r2SCAN meta-GGA gives AlFeSi2 [Cmcm] (+4.5% uniaxial strain along [001], other dimensions held) an avg. NN distance rNN of 2.377 Å, a smallest first-neighbour distance of aluminum of 2.362 Å and a longest center-to-vertex distance in the Al coordination polyhedron of 2.897 Å.